According to DFT-PBEsol, fluorite-type Cl₂Sr ((001) plane strained biaxially by +1%) (remark: without LO-TO splitting) has a top zone-centre optical mode of 184 cm⁻¹.
At the DFT-r2SCAN level, NbV (Pm3̄m, cubic) (remark: without LO-TO splitting) shows a top zone-centre optical mode of 239 cm⁻¹.
According to DFT-PBEsol, Cu3Au-type Pt₃Sn (P = 9 GPa) (remark: without LO-TO splitting) has a top zone-centre optical mode of 194 cm⁻¹.
According to DFT (LDA), CPbY₃ (Pm3̄m, cubic) (remark: without LO-TO splitting) has a top zone-centre optical mode of 422 cm⁻¹.